## abstraction SiH2Cl2(g) + H(g) → SiHCl2(g) + H2(g)
transition-state theory with Eckart tunneling on PBE0-D3(BJ)//ωB97X-D3(BJ) results
log10 of the rate constant in cm³ molecule⁻¹ s⁻¹ (100 °C, high-pressure limit): -10.5
log10 of the rate constant in cm³ molecule⁻¹ s⁻¹ (200 °C, high-pressure limit): -10.4
log10 of the rate constant in cm³ molecule⁻¹ s⁻¹ (300 °C, high-pressure limit): -10.3
log10 of the rate constant in cm³ molecule⁻¹ s⁻¹ (400 °C, high-pressure limit): -10.2